Calculated properties

Crystal & Symmetry & Case & Method & Remark & Result \\
\hline
second intermediate in the aqueous cleavage of the Si-As bond of SiF3-AsH2 (a cluster model of arsenic-doped silicon) by HF2⁻ & - & 3 further explicit waters, etchant at 1 mol/L, associative path; at this point: adduct & B3LYP-D4/C-PCM & - & Si–As distance to the leaving group 2.496 Å \\
amorphous HfO2 with 6.7 F per nm² & - & surface F atom (bonded to 2 Hf; 1.6 Å below the adsorbate-free surface's top heavy atom) beside intact adsorbed WF6, coverage 0.84 per nm² & r2SCAN on r2SCAN+rVV10 geometries & one small patch, and a learned potential made the glass; the surface is metastable, as it has a lower form; a bond of the surface opens & ground-state Bader charge of F -0.75 e; Bader charge on F in the core-hole state, including the charge of the hole 0.00 e \\
α-cristobalite SiO2(101) with a surface NH2 density of 4.9 nm⁻² & - & etch step (*O)3Si(NH2) + HF(g) → (*O)2SiF(NH2) + *OH (HF breaking the Si-O back bond), 1.63 nm² slab model & r2SCAN+rVV10 & the surface is metastable, as it has a lower form; charges from the smooth valence density & total Bader charge of the gas-derived atoms in the adsorbed product state -0.17 e \\
SiCl4 adsorbed on Ru/Si-terminated CsCl-type RuSi(110) precovered with 2.1 tmm per nm² & - & 0.97 nm² cell, tmm: trimethylenemethane & rev-vdW-DF2 & this method missed its lab check on clean surfaces & adsorption energy E_ads (negative = bound) -0.47 eV; adsorption energy difference from the bare surface (positive if weaker) -0.06 eV \\
H interstitial in an amorphous In-Sn mixed oxide (In:Sn = 5:1 by moles of metal) & - & charge state q = +1, hydroxyl with r(O–In) = 2.17, 2.31, 2.33 Å and r(H···O) = 1.78 Å to the next O & r2SCAN & a learned potential made the glass; this method's wavenumbers just missed their lab check & harmonic O–H stretch wavenumber 3178 cm-1; r(O–H) 0.993 Å; Bader charge of H 0.62 e \\
a-InGaZnO4 (cooling rate 270 K/ps) & - & O atom (of those within 4 Å) whose 1s level changes most at an O vacancy (charge +2) & r2SCAN with half a core hole & such values missed their lab check; a learned potential made the glass; some sites aren't minima in HSE06; some sites include a lasting rearrangement of the glass & site-averaged oxygen K-edge X-ray absorption centroid shift (6 sites bonded to 1 indium and 2 gallium atoms, each referenced to the same atom without the defect) -0.17 eV; site-matched ΔEc of the O K edge relative to the pristine host, averaged over 5 sites bonded to 1 In, 1 Ga and 2 Zn -0.11 eV \\
β-Si3N4(0001) termination carrying 6.0 NH2 + 6.0 NH per nm² & - & C atom (in C2CoNO3; bonded to O and Co; one of 2 alike) of the adsorbed product of the step Co(CO)3(NO) → Co(CO)2(NO)* + CO, adsorption density 0.67 nm⁻² & PBEsol ΔSCF on r2SCAN+rVV10 geometries & its lab check passed, but had no case like this; the product may have lower forms; less sure, as electrons probably drifted into a level that the hole pulls down & EB(C 1s) (adsorbate-free surface E_vac = 0, calibrated to one experimental line) 290.88 eV \\
(10-10) surface of AlN with one NH2 group on each outermost aluminum atom and one hydrogen atom on each outermost nitrogen atom & - & reaction NH2* + H2O2 → OOH* + NH3 (surface group's replacement), lateral cell size 0.93 nm² & transition-state theory on r2SCAN+rVV10 & not checked against measurements; other bonds change too & log10 of the gas-surface reaction rate per available site (s⁻¹) at a reactant partial pressure of 1 Torr and 100 °C 0.6; log10 of the gas-surface reaction rate per available site (s⁻¹) at a reactant partial pressure of 1 Torr and 200 °C 0.6; log10 of the gas-surface reaction rate per available site (s⁻¹) at a reactant partial pressure of 1 Torr and 300 °C 0.6; log10 of the gas-surface reaction rate per available site (s⁻¹) at a reactant partial pressure of 1 Torr and 400 °C 0.6; common logarithm of the rate coefficient in s⁻¹ for reaction from the adsorbed state at T = 100 °C 1.1; common logarithm of the rate coefficient in s⁻¹ for reaction from the adsorbed state at T = 200 °C 3.4 \\
4H-silicon carbide & - & (Mg_{Si}–C_{i}) defect complex, 4H polytype, charge -1, spin 1/2, on the quasi-cubic site of Si, about Cs symmetry, nucleus: Si with 4 C at 1.78 to 1.87 Å, 1.78 Å from the atom with the most spin, mean of 2 alike & DD-PBE0 on HSE06 geometries & the isotropic part lacks core polarization & A_iso(²⁹Si) -88.7 MHz; ²⁹Si dipolar hyperfine coupling T (A∥ = a_iso + 2T) -11.0 MHz \\
cubic indium phosphide & F-43m & Li_{In} defect, charge -2, Td symmetry, local vibrational mode: the 3rd highest of 3, 3-fold degenerate, in a phonon gap & r2SCAN & its lab check passed, but had no case like this & harmonic vibrational wavenumber 228 cm-1; harmonic wavenumber for a supercell of 64 lattice sites with single-k-point sampling 231 cm-1; harmonic mode frequency ω (defect Li as ⁶Li instead of ⁷Li) 230 cm-1 \\
tetragonal lead titanate & P4mm & Be_{Pb} defect, chemical potentials referenced to the elemental phases & rev-vdW-DF2 with HSE06 band edges & not checked against measurements & formation energy with the Fermi level at midgap -1.44 eV; lowest-formation-energy charge state at midgap 0.00 e \\
amorphous indium gallium oxide with an atomic In:Ga ratio of 1:1 & - & O atom (bonded to 2 In and 1 Ga; 3.33 Å from the defect) at an O vacancy (charge 0; the missing O was bonded to 1 In and 2 Ga; nearest metals Ga at 1.4 Å, In at 1.9 Å, Ga at 2.2 Å, In at 3.6 Å and Ga at 3.7 Å) & r2SCAN & not checked against measurements; a learned potential made the glass; with the core hole its sign may differ & initial-state O 1s core-level binding energy shift relative to the O average in the defect-free film -0.18 eV; O 1s binding energy shift in the initial-state approximation, relative to the same atom without the defect -0.17 eV \\
CoO (100) surface, no adsorbates & - & reaction CoCl2(py)* + pyridine(g) → CoCl2(py)2* (py = pyridine) at a top Co atom (originally bonded to 5 O), A = 1.42 nm² per surface cell & RPBE//r2SCAN+rVV10 & not checked against measurements; a state may be metastable & ligand uptake energy (negative = exothermic) 0.43 eV \\
elementary reaction AlH(CH3)2* → AlH(CH3)* + CH3* on the Al-terminated (001) surface of θ-phase CuAl2 with chlorine preadsorbed at 9.6 atoms/nm² & - & lateral cell area: 1.46 nm² & RPBE//rev-vdW-DF2 & the surface itself rearranges; the layer rearranges into a higher form than its reference, and a lower one may exist; the layer has a lower arrangement that the search missed; the barrier may be too high, as the path starts above the reactants' lowest state; may include a further rebuilding of the surface & energy barrier for the surface reaction from the adsorbed initial state 1.36 eV \\
platinum (Pt) & Fm-3m & (5 -1 1) facet, unreconstructed (100) vicinal & RPBE on rescaled PBEsol geometries & not checked against measurements & work function φ 5.5 eV \\
alpha-Al2O3 & R-3c & La on Al's site next to interstitial O, in its lowest form at each charge & HSE06 & not checked against measurements & defect relaxation volume for q = 0 26.6 Å^3; slope of the defect formation energy versus biaxial strain in the (001) plane (tensile positive) for charge state 0 -872 meV/%; lowest slope of formation energy vs. tensile strain among defect orientations, uniaxial stress along [100], charge 0 -356 meV/%; dE_f/dε for uniaxial stress ∥ [100] (ε > 0 in tension, q = 0, max. over orientations) -254 meV/% \\